First-principles data

compound, case, functional, substitution energy [eV]
eta-Ti₃Cu₃O, "copper-site iron (Fe_Cu) (6-fold site), 1 in every 12 substituted", PBEsol, 0.2